formula & space group & case & functional & magnetic-ion character at the poorer band edge in DMFT, set to 0 if gapless or if a wide band determines the gap [%] \\
\hline
B2 Lu1 O6 V1 & R$\bar{3}$, no. 148 & double counting: following, kelvin: 600 & r2SCAN+DMFT at 600 K & 89 \\
Ir1 Pd1 Pt1 & P4/nmm, no. 129 & double counting: fixed, kelvin: 600 & r2SCAN+DMFT at 600 K with a fixed double counting & 0.00 \\
F5 K2 Ni1 & P4/mmm, no. 123 & double counting: following, kelvin: 600 & PBEsol+DMFT at 600 K with no U on the anions & 0.00 \\
Mg3 O4 V1 & Cmmm, no. 65 & double counting: following, kelvin: 600 & r2SCAN+DMFT at 600 K & 89 \\